Computed values

transition-state theory on rev-vdW-DF2//r²SCAN+rVV10 (no better than guessing on published processes) run on bare Ru(0001) versus amorphous Ta2O5 with 4.7 OH per nm², initial uptake of tricarbonyl(trimethylenemethane)ruthenium after the inhibitor trimethoxy(propyl)silane (100 Pa; a layer with a one-molecule gap in each cell wherever it stays), precursor at 10 Pa (remark: this method missed its lab check on sticking probabilities; first steps on ideal surfaces, not a film's selectivity; one patch of a glass that a learned potential made; the limits are for a further step that takes 1 s or no time; the slab has a lower form; this approach missed its lab check on selectivity; uptake on Ru(0001) may be too high; uptake on Ta2O5 may be too high) finished: lower limit of log10 of the uptake rate on Ru(0001) over that on Ta2O5 (250 °C) = 10.1, upper limit of log10 of the uptake rate on Ru(0001) over that on Ta2O5 (250 °C) = 11.6